Simulation summary

Within MACE-MPA-0 (machine-learned potential), Sc2MoZn [P4/mmm] is found to have a K0 of 73 GPa. Within DFT (PBEsol), H3 Mo2 W1 [Cmcm] is found to have an enthalpy of formation of -0.1 eV per atom.